compound	space group	case	method	remark	result
C	Fd-3m	As on C's site next to interstitial H	r2SCAN	As_C–H_i(+2) is lower with its parts further apart	(+2/+1) charge transition level above the VBM 0.09 eV
zinc-blende GeSi	F-43m	Fe on Ge's site, in the growth that favours it most	r2SCAN with HSE06 band edges	further charges may be stable	defect formation energy at mid-gap 3.05 eV
Y2MnO4(AsO4)	I-4m2, No. 119	(3 1 0) surface, outermost layer O, subsurface O, O, YAs and O, from the bulk band edges	r2SCAN+U	-	IP 7.27 eV
Ti(H2PO4)(PO4)	P21/c	-	r2SCAN+rVV10	-	E_exfol 37.4 meV/Å²; exfoliation energy E_exf 47 meV/atom; exfoliation energy of the unrelaxed monolayer 49.1 meV/Å²; monolayer E_vac − E_VBM 6.97 eV
BaBi2O5 (0 1 0) surface	Cmcm, No. 63	outermost layer 3 O, subsurface 2 Bi	r2SCAN	-	surface energy σ 0.57 J m⁻²
Ta3Ni2Si (1 1 0) surface	Fd-3m, No. 227	outermost layer half a layer of Ni, subsurface 2 Ta and, on the other side, outermost layer half a layer of Ni, subsurface Ta2Ni2Si	r2SCAN	-	γ_avg 2.86 J m⁻²; average isotropic surface stress (positive = tensile) 2.5 N/m
ZrTe0.75S2.25	P2_1/m, No. 11	configurationally random alloy	HSE06	-	calculated band-gap energy (incl. SOC) 1.13 eV; calculated lowest direct bandgap 1.28 eV
CsNiCl3-type cesium cadmium tribromide	-	Li_Cd defect, in the growth limit that most favours this defect	r2SCAN+rVV10 with HSE06 band edges	further charges may be stable	defect formation energy at mid-gap 0.17 eV
ordered Hg0.25Cd0.75S	P-43m, No. 215	S_Hg defect	DD-RSH-CAM	-	(+1/0) charge transition level above the VBM 0.96 eV; (+1/0) charge transition level below the CBM 1.15 eV; (0/-1) charge transition level above the VBM 2.00 eV; (0/-1) charge transition level below the CBM 0.11 eV; (-1/-2) charge transition level above the VBM 2.08 eV; (-1/-2) charge transition level below the CBM 0.03 eV
CsLiCN2	P2/c, No. 13	Mg_Li defect, in the growth limit that most favours this defect	r2SCAN with HSE06 band edges	-	defect formation energy at mid-gap 0.04 eV
Pd(SeO3)2 (0 1 1) surface	P2_1/c, No. 14	outermost layer O, subsurface Se and O	r2SCAN	-	outward relaxation of surface O atoms relative to the slab center -0.04 Å
YGG (YGG)	-	N_O defect	r2SCAN with HSE06 band edges	further charges may be stable	(+3/+2) charge transition level above the VBM 1.09 eV; (+3/+2) charge transition level below the CBM 4.26 eV; (+2/0) charge transition level above the VBM 1.71 eV; (+2/0) charge transition level below the CBM 3.64 eV; (0/-1) charge transition level above the VBM 2.55 eV; (0/-1) charge transition level below the CBM 2.80 eV